Simulation summary

P4 Pd4 Ti3 in Pm, No. 6 was studied in r²SCAN, where its modulus of rigidity (G) equals 65.4 GPa, its Young's modulus of elasticity equals 172 GPa, its Poisson's ratio equals 0.32, its D_calc equals 6.84 g/cm³, its bulk modulus −V(∂P/∂V) equals 154 GPa and its universal anisotropy equals 0.32.

Within r²SCAN+rVV10, ordered W₀.₇₅Mo₀.₂₅Te₀.₅Se₀.₅S in P3m1, No. 156 is found to have a modulus of rigidity (G) of 37.6 GPa, a Young's modulus of elasticity of 91.7 GPa, a Poisson's ratio of 0.22, a D_calc of 8.06 g/cm³, a bulk modulus −V(∂P/∂V) of 41.0 GPa and a universal anisotropy of 4.1.